First-principles data

Formula & Case & Method & Remark & Result \\
\hline
gaseous Cr(acac)3 & acac: acetylacetonato & ωB97M-V//PBE0-D3(BJ) & - & ground-state multiplicity 4 \\
gaseous ReH2 & name: rhenium dihydride & ωB97M-V//ωB97X-D3(BJ) & a ground state's spin is unsure & ground-state spin multiplicity (2S + 1) 6 \\
gaseous Mo(CO)5(NMe3) & - & ωB97M-V//PBE0-D3(BJ) & - & ground-state multiplicity 1 \\
gaseous Rh(Me-amd)(C2H4)⁻ & anion of: (N,N'-dimethylacetamidinato)(ethylene)rhodium & ωB97M-V//ωB97X-D3(BJ) & - & ground-state spin multiplicity (2S + 1) 2 \\
gaseous RuFCl⁻ & anion of: chlorofluororuthenium & ωB97M-V//ωB97X-D3(BJ) & - & ground-state spin multiplicity (2S + 1) 4 \\
gaseous Mo(EtCp)(CO)⁺ & cation of: carbonyl(ethylcyclopentadienyl)molybdenum & ωB97M-V//ωB97X-D3(BJ) & - & ground-state spin multiplicity (2S + 1) 3 \\
gaseous Ir(EtCp)(CO)⁻ & anion of: carbonyl(ethylcyclopentadienyl)iridium & ωB97M-V//ωB97X-D3(BJ) & - & ground-state spin multiplicity (2S + 1) 2 \\
gaseous ZrCl(OH)⁺ & cation of: chloro(hydroxo)zirconium & ωB97M-V//ωB97X-D3(BJ) & - & ground-state spin multiplicity (2S + 1) 2 \\
gaseous SeOBr⁻ & anion of: bromooxoselenium & ωB97M-V//ωB97X-D3(BJ) & a ground state's spin is unsure & ground-state spin multiplicity (2S + 1) 3 \\
gaseous MoCp2Me2⁻ & anion of: bis(cyclopentadienyl)dimethylmolybdenum & ωB97M-V//ωB97X-D3(BJ) & - & ground-state spin multiplicity (2S + 1) 2 \\
gaseous IrI2⁺ & cation of: iridium diiodide & ωB97M-V//ωB97X-D3(BJ) & a ground state's spin is unsure & ground-state spin multiplicity (2S + 1) 3 \\
gaseous RuCl2⁻ & anion of: ruthenium dichloride & ωB97M-V//ωB97X-D3(BJ) & - & ground-state spin multiplicity (2S + 1) 4 \\
gaseous Pd(EtCp)2 & - & ωB97M-V//PBE0-D3(BJ) & a ground state's spin is unsure & ground-state multiplicity 3 \\
gaseous SbF4⁻ & anion of: antimony tetrafluoride & ωB97M-V//ωB97X-D3(BJ) & - & ground-state spin multiplicity (2S + 1) 1 \\
gaseous WF5⁻ & anion of: tungsten pentafluoride & ωB97M-V//ωB97X-D3(BJ) & - & ground-state spin multiplicity (2S + 1) 3 \\
gaseous HfH(NMe2)2⁻ & anion of: bis(dimethylamido)hydridohafnium & ωB97M-V//ωB97X-D3(BJ) & - & ground-state spin multiplicity (2S + 1) 1 \\